Calculated properties

1. vacuum-separated HfO<sub>2</sub> (101) slab containing 6 cation planes and constructed from the tetragonal structure (space group P42/nmc), indexed on a 3.6 × 3.6 × 5.2 Å cell, bare, doped with 1 La for Hf and 1 F for O per 45 Å² cell, dopants in the outermost cation layer: LDA on r2SCAN+rVV10 geometries (remark: not checked against measurements; the doped film is only metastable) solution energy (taking up hexagonal La2O3 and HF and giving off monoclinic HfO2 and H2O) -3.031 eV per La, E<sub>vac</sub> offset change vs. undoped film (dopant-side face − far face) -0.49 eV